crystal & theory & remark & nearest surface Zr distance from adsorbate I [Å] & intra-adsorbate F–Si bond length [Å] & maximum Si-I bond length within the adsorbate [Å] \\
\hline
SiF2I2/ZrSi2(021) (c < a < b setting, Si-terminated) & rev-vdW-DF2 & some starts fell apart, so it may be short-lived & 3.12 & 1.60 & 2.54 \\